DFT results

With r2SCAN, we obtain for the neutral silicon vacancy (V_Si) (10-fold site) in orthorhombic CoNi₃Ge₂Si₂ (Amm2) (simulation box of 32 atoms) a density of states within about 0.4 eV of the Fermi energy of 0.437 states/eV per atom.

Calculations on orthorhombic Zr₂PdPtGe₂ (Pmc2₁) with v2-sregTM yield a density of states within about 0.4 eV of the Fermi energy of 0.295 states/eV per atom.